Simulation summary

BaLaCo2O6 (P4/mmm), spins antiparallel between neighbouring (001) planes by r²SCAN (remark: doubtful: it includes the strain energy of another functional's geometry) => energy relative to the ferromagnetically initialized state 165.2 meV per Co atom
Co2Pd (Cmcm), without spin polarization by r2SCAN+rVV10 (remark: doubtful: it includes the strain energy of another functional's geometry) => energy relative to the ferromagnetically initialized state 690.5 meV per Co atom
Co2ZnSn (P4/mmm), spins antiparallel between neighbouring (110) planes by LDA (remark: doubtful: it includes the strain energy of another functional's geometry) => energy relative to the ferromagnetically initialized state -1.59 meV per Co atom
Co (Fm-3m), no spin by LDA (remark: doubtful: it includes the strain energy of another functional's geometry) => energy relative to the ferromagnetically initialized state 38.90 meV per Co atom
CoPdSi (P-62m), without spin polarization by r²SCAN (remark: doubtful: it includes the strain energy of another functional's geometry) => energy relative to the ferromagnetically initialized state 152.5 meV per Co atom
Pd3Co3GeSi2 (P-6), without spin polarization by PW91 (remark: doubtful: it includes the strain energy of another functional's geometry) => energy relative to the ferromagnetically initialized state 25.28 meV per Co atom
NbCoAl2 (P4/mmm), no spin by LDA (remark: doubtful: it includes the strain energy of another functional's geometry) => energy relative to the ferromagnetically initialized state -1.55 meV per Co atom
ThCr2Si2-type BaCo2As2 (I4/mmm), spins alternating (001) planes by LDA (remark: doubtful: it includes the strain energy of another functional's geometry) => energy relative to the ferromagnetically initialized state 1.62 meV per Co atom
GeCo (Pm-3m), spins antiparallel between neighbouring (111) planes by PBEsol (remark: doubtful: it includes the strain energy of another functional's geometry) => energy relative to the ferromagnetically initialized state 30.45 meV per Co atom
Co3Pd (Imm2), without spin polarization by PBE (remark: doubtful: it includes the strain energy of another functional's geometry) => energy relative to the ferromagnetically initialized state 414.3 meV per Co atom
Ba3SrCo4O12 (Pm), spins antiparallel between neighbouring (001) planes by r²SCAN (remark: doubtful: it includes the strain energy of another functional's geometry) => energy relative to the ferromagnetically initialized state 5.99 meV per Co atom
Co3Pt3Al2 (Fmmm), without spin polarization by WC (remark: doubtful: it includes the strain energy of another functional's geometry) => energy relative to the ferromagnetically initialized state 63.59 meV per Co atom
Co3Ag (I4/mmm), no spin by PBEsol (remark: doubtful: it includes the strain energy of another functional's geometry) => energy relative to the ferromagnetically initialized state 261.7 meV per Co atom
antiperovskite Co3InN, spins antiparallel between neighbouring (111) planes by LDA (remark: doubtful: it includes the strain energy of another functional's geometry) => energy relative to the ferromagnetically initialized state 36.32 meV per Co atom
Ag2CoSn (Pm), no spin by WC (remark: doubtful: it includes the strain energy of another functional's geometry) => energy relative to the ferromagnetically initialized state 78.23 meV per Co atom
AuCo2Sn (P-6m2), spins alternating (10-10) planes by PBE (remark: doubtful: it includes the strain energy of another functional's geometry) => energy relative to the ferromagnetically initialized state 20.73 meV per Co atom
CoAg (P-6m2), without spin polarization by SCAN => energy relative to the ferromagnetically initialized state 895.5 meV per Co atom
CoAgAl2 (P4/mmm), without spin polarization by LDA (remark: doubtful: it includes the strain energy of another functional's geometry) => energy relative to the ferromagnetically initialized state 1.99 meV per Co atom
SrZrCo4As4 (C2/m), without spin polarization by WC (remark: doubtful: it includes the strain energy of another functional's geometry) => energy relative to the ferromagnetically initialized state 55.06 meV per Co atom
fct CoPt, spins antiparallel between neighbouring (001) planes by PBEsol (remark: doubtful: it includes the strain energy of another functional's geometry) => energy relative to the ferromagnetically initialized state 29.19 meV per Co atom
L10 CoPd, without spin polarization by PBEsol (remark: doubtful: it includes the strain energy of another functional's geometry) => energy relative to the ferromagnetically initialized state 364.7 meV per Co atom
YCo4B (P6/mmm), without spin polarization by r²SCAN (remark: doubtful: it includes the strain energy of another functional's geometry) => energy relative to the ferromagnetically initialized state 199.6 meV per Co atom
SrY2CoO5 (Immm), no spin by r²SCAN (remark: doubtful: it includes the strain energy of another functional's geometry) => energy relative to the ferromagnetically initialized state 1001 meV per Co atom
CdCoF4 (Cmmm), spins antiparallel between neighbouring (001) planes by rSCAN (remark: doubtful: it includes the strain energy of another functional's geometry) => energy relative to the ferromagnetically initialized state -5.28 meV per Co atom